Q: What does r²SCAN give for Zn-site Al (Al_Zn) (site 2 of 3) in SnIn3Zn4Ba2 (space group P-4m2) (1 of 16 replaced)?
A: The density of states within about 0.4 eV of the Fermi level is 0.387 states/eV per atom.